First-principles data

[vdW-DF2] W(CO)6 adsorbed on the clean Pd(111) surface, coverage 0.95 per nm², reacted: split into WC5O5 (on Pd) and CO (on Pd), 1 W-C bond opened (remark: the same calculation in r2SCAN+rVV10 missed its lab check; other products may be lower): reactive adsorption energy from the gas (negative if exothermic) = -1.78 eV
[RPBE-D3//r2SCAN+rVV10] MoCl5 on α-cristobalite SiO2(101) with 4.9 Si-CH3/nm², coverage 0.61 per nm², reacted: split into MoCH3Cl4 (with CH3 from the surface, unbound) and Cl (on Si), 1 Mo-Cl bond opened (remark: not checked against measurements; other products may be lower): reactive adsorption energy from the gas (negative if exothermic) = -0.38 eV
[rev-vdW-DF2] NF3 adsorbed on the clean Cu(100) surface, coverage 0.99 per nm², reacted: split into NF (on Cu) and 2 × F (on Cu), 2 F-N bonds opened (remark: the same calculation in r2SCAN+rVV10 missed its lab check; other products may be lower): reactive adsorption energy from the gas (negative if exothermic) = -4.95 eV
[RPBE-D3//r2SCAN+rVV10] hexafluorobutadiene adsorbed on GaN(0001), with OH on three in four of the top Ga atoms and H2O on the rest, coverage 0.95 per nm², reacted: split into C4H2OF5 (with H2O from the surface, on O) and F (on Ga), 1 C-F bond opened (remark: not checked against measurements; the slab has an unscreened polarization field; the surface is metastable, as it has a lower form; other products may be lower): reactive adsorption energy from the gas (negative if exothermic) = -2.08 eV
[r2SCAN+rVV10] GaAs(110) with one OH on each top Ga and one H on each top As, with adsorbed NH2, coverage 0.74 per nm², reacted: NH3 (with H from the surface, unbound) (remark: not checked against measurements; the surface is metastable, as it has a lower form; other products may be lower): reactive adsorption energy from the gas (negative if exothermic) = -2.24 eV
[vdW-DF2] triethylgallium on clean nickel (111), coverage 1.20 per nm², reacted: split into GaC2H5 (on Ni) and 2 × C2H5 (on Ni), 2 Ga-C bonds opened (remark: the same calculation in r2SCAN+rVV10 missed its lab check; other products may be lower): reactive adsorption energy from the gas (negative if exothermic) = -1.54 eV
[HSE06-D3//r2SCAN+rVV10] iPrOH adsorbed on bare monoclinic HfO2(001), coverage 0.95 per nm², reacted: split into C3H7O (on Hf) and H (on O), 1 O-H bond opened (remark: the surface is metastable, as it has a lower form; other products may be lower): reactive adsorption energy from the gas (negative if exothermic) = -3.06 eV
[r2SCAN+rVV10] HBr on hydroxylated SrO-terminated tetragonal SrTiO3(001) with 3.3 μ2-OH (Sr–OH–Sr) and 3.3 lattice OH per nm², coverage 0.83 per nm², reacted: split into Br (on Sr) and H (on O), 1 Br-H bond opened (remark: not checked against measurements; the real surface's reconstruction is left out; the surface is metastable, as it has a lower form; other products may be lower): reactive adsorption energy from the gas (negative if exothermic) = -2.34 eV
[r2SCAN+rVV10] CoCp2 adsorbed on hydroxylated wurtzite ZnO(0001), with 5.6 bridging OH per nm², coverage 0.92 per nm², reacted: split into CoC5H5 (on O) and C5H5 (on Zn), 5 Co-C bonds opened (remark: not checked against measurements; the slab has an unscreened polarization field; other products may be lower): reactive adsorption energy from the gas (negative if exothermic) = -1.73 eV
[ωB97M-V//r2SCAN+rVV10] GaEt3 adsorbed on bare Cu2O(111), coverage 0.81 per nm², reacted: split into GaC4H10 (on O) and CuC2H5O (with CuO from the surface, unbound), 1 Ga-C bond opened (remark: not checked against measurements; other products may be lower): reactive adsorption energy from the gas (negative if exothermic) = -2.54 eV
[vdW-DF2] TMIn adsorbed on the clean Re(0001) surface, coverage 0.95 per nm², reacted: split into InCH3 (on Re) and 2 × CH3 (on Re), 2 In-C bonds opened (remark: the same calculation in r2SCAN+rVV10 missed its lab check): reactive adsorption energy from the gas (negative if exothermic) = -1.99 eV
[r2SCAN+rVV10] EtOH adsorbed on bare Nb(110), coverage 0.81 per nm², reacted: split into C2H5O (on Nb) and H (on Nb), 1 O-H bond opened (remark: this method missed its lab check; other products may be lower): reactive adsorption energy from the gas (negative if exothermic) = -3.64 eV
[r2SCAN+rVV10] MoCl5 on an initially clean (100) surface of Si0.5Ge0.5 with tilted (buckled) dimers in a p(2×2) arrangement, coverage 0.82 per nm², reacted: split into MoCl3 (on Ge and Si) and 2 × Cl (on Si), 2 Mo-Cl bonds opened (remark: this method missed its lab check; one random arrangement of the alloy; other products may be lower): reactive adsorption energy from the gas (negative if exothermic) = -4.40 eV
[rev-vdW-DF2//r2SCAN+rVV10] GaMe3 adsorbed on bare Si(111), with adatoms and rest atoms (2×2), coverage 0.65 per nm², reacted: split into GaC2H6 (on Si) and CH3 (on Si), 1 Ga-C bond opened (remark: the same calculation in r2SCAN+rVV10 missed its lab check; other products may be lower): reactive adsorption energy from the gas (negative if exothermic) = -2.29 eV
[rev-vdW-DF2//r2SCAN+rVV10] SiH3(NMe2) adsorbed on bare β-Si3N4(10-10), coverage 0.76 per nm², reacted: split into SiC2H8N (on N) and H (on Si), 1 Si-H bond opened (remark: not checked against measurements; other products may be lower): reactive adsorption energy from the gas (negative if exothermic) = -4.14 eV
[rev-vdW-DF2//r2SCAN+rVV10] AlMe2(OiPr) adsorbed on fluorinated rutile TiO2(110), with 5.2 terminal F and 5.2 bridging F per nm², coverage 0.87 per nm², reacted: split into AlC3H7O (on F and O) and C2H6 (unbound), 2 Al-C bonds opened and 1 C-C bond formed (remark: not checked against measurements; electrons probably enter the slab's conduction band, so it's sensitive to the cell and method; depends on the slab's thickness; counts from the monomer, though the vapour can be largely dimers; the surface is metastable, as it has a lower form; other products may be lower): reactive adsorption energy from the gas (negative if exothermic) = -4.32 eV
[rev-vdW-DF2//r2SCAN+rVV10] EtOH adsorbed on bare amorphous Al2O3, coverage 0.90 per nm², reacted: split into C2H5O (on Al) and H (on O), 1 O-H bond opened (remark: not checked against measurements; one small patch, and a learned potential made the glass; other products may be lower): reactive adsorption energy from the gas (negative if exothermic) = -2.10 eV
[rev-vdW-DF2//r2SCAN+rVV10] acetic acid adsorbed on fluorinated bixbyite Y2O3(111), with 9.3 F per nm², coverage 0.52 per nm², reacted: split into C2H3O2 (on Y) and H (on O), 1 O-H bond opened (remark: not checked against measurements; one of several forms of this termination; other products may be lower): reactive adsorption energy from the gas (negative if exothermic) = -1.41 eV
[HSE06-D3//r2SCAN+rVV10] ZnEt2 adsorbed on bare diamond(100), with symmetric dimers (2×1), coverage 0.99 per nm², reacted: split into ZnC2H5 (on C) and C2H5 (on C), 1 Zn-C bond opened (remark: the same calculation in r2SCAN+rVV10 missed its lab check; other products may be lower): reactive adsorption energy from the gas (negative if exothermic) = -4.30 eV
[rev-vdW-DF2//r2SCAN+rVV10] SiH2(NHtBu)2 adsorbed on fluorinated rutile SnO2(110), with 4.7 terminal F and 4.7 bridging F per nm², coverage 0.58 per nm², reacted: its Si on 1 F, rearranged, and in the adsorbate 1 Si-H bond opened and 1 N-H bond formed (remark: not checked against measurements; electrons probably enter the slab's conduction band, so it's sensitive to the cell and method; depends on the slab's thickness; other products may be lower): reactive adsorption energy from the gas (negative if exothermic) = -4.30 eV
[r2SCAN+rVV10] SiH2(NHtBu)2 adsorbed on bare Ti(0001), coverage 0.64 per nm², reacted: split into SiC8H21N2 (on Ti) and H (on Ti), 1 Si-H bond opened (remark: this method missed its lab check; the slab's magnetism is unchecked; the slab's magnetism is probably much exaggerated; other products may be lower): reactive adsorption energy from the gas (negative if exothermic) = -3.72 eV
[rev-vdW-DF2//r2SCAN+rVV10] Hf(NMe2)4 adsorbed on Ge(100)-(2×1), with one SH and one H on each dimer, and every SH on the same side of the row, coverage 0.78 per nm², reacted: HfC8H25N4 (with H from the surface, on S) (remark: not checked against measurements; other products may be lower): reactive adsorption energy from the gas (negative if exothermic) = -1.39 eV
[ωB97M-V//r2SCAN+rVV10] H2O2/In0.5Ga0.5As(110), clean surface, coverage 0.69 per nm², reacted: split into OH (on As) and OH (on Ga), 1 O-O bond opened (remark: the same calculation in r2SCAN+rVV10 missed its lab check; the alloy is an ordered stand-in; other products may be lower): reactive adsorption energy from the gas (negative if exothermic) = -3.60 eV
[rev-vdW-DF2//r2SCAN+rVV10] EtOH adsorbed on bare 4H-SiC(11-20), coverage 0.93 per nm², reacted: split into C2H5O (on Si) and H (on C), 1 O-H bond opened (remark: the same calculation in r2SCAN+rVV10 missed its lab check; other products may be lower): reactive adsorption energy from the gas (negative if exothermic) = -3.36 eV
[r2SCAN+rVV10] SiH2Cl2 adsorbed on bare IrO2(110), coverage 0.83 per nm², reacted: split into SiHCl (on Ir and O), H (on O) and Cl (on Ir), 1 Si-H and 1 Si-Cl bonds opened (remark: this method missed its lab check; the thin slab distorts; other products may be lower): reactive adsorption energy from the gas (negative if exothermic) = -4.97 eV
[r2SCAN+rVV10] HBr adsorbed at the bare (001) face of monoclinic ZrO2, coverage 0.93 per nm², reacted: split into Br (on Zr) and H (on O), 1 Br-H bond opened (remark: not checked against measurements; the surface is metastable, as it has a lower form): reactive adsorption energy from the gas (negative if exothermic) = -2.96 eV
[r2SCAN+rVV10] OH adsorbed on Co(0001), with a full layer of H in fcc hollows, coverage 1.19 per nm², reacted: OH2 (with H from the surface, unbound) (remark: not checked against measurements; other products may be lower): reactive adsorption energy from the gas (negative if exothermic) = -2.91 eV
[r2SCAN+rVV10] WF6 adsorbed on hydroxylated MgO(111), with 13.1 bridging OH per nm², coverage 1.09 per nm², reacted: split into WOF5 (with O from the surface, unbound) and F (on Mg), 1 W-F bond opened (remark: not checked against measurements; other products may be lower): reactive adsorption energy from the gas (negative if exothermic) = -2.27 eV
[r2SCAN+rVV10] TaCl5 on bare C-type (bixbyite) In2O3(111), coverage 0.56 per nm², reacted: split into TaCl4 (on In and O) and Cl (on In), 1 Ta-Cl bond opened (remark: not checked against measurements; other products may be lower): reactive adsorption energy from the gas (negative if exothermic) = -3.84 eV
[r2SCAN+rVV10] NF3 adsorbed on a free monolayer of MoS2, with one top S in 16 missing, coverage 0.72 per nm², reacted: split into NF2 (unbound) and F (on Mo), 1 F-N bond opened (remark: not checked against measurements; other products may be lower): reactive adsorption energy from the gas (negative if exothermic) = -2.09 eV
[r2SCAN+rVV10] SiHCl3 adsorbed on bare Al(111), coverage 0.91 per nm², reacted: split into SiHCl2 (on Al) and Cl (on Al), 1 Si-Cl bond opened (remark: this method missed its lab check; other products may be lower): reactive adsorption energy from the gas (negative if exothermic) = -0.88 eV
[vdW-DF2] SiH2(NEt2)2 adsorbed on bare Pt(111), coverage 0.60 per nm², reacted: split into SiC8H20N2 (on Pt) and 2 × H (on Pt), 2 Si-H bonds opened (remark: the same calculation in r2SCAN+rVV10 missed its lab check; other products may be lower): reactive adsorption energy from the gas (negative if exothermic) = -2.60 eV